DFT results

When the In–S complex (In_Hf–S_O) in monoclinic hafnium oxide (P2_1/c) (charge 0, spin 1/2, on the O site with 3 Hf at a mean 2.08 Å, about C1 symmetry, nucleus: Hf with 6 O at 2.04 to 2.22 Å and 1 S at 2.84 Å, 2.84 Å from the atom with the most spin) is calculated with DD-PBE0 on HSE06 geometries (remark: this charge is never the stable one), the integrated spin magnetization in the atom's Voronoi volume is 0.032 electrons.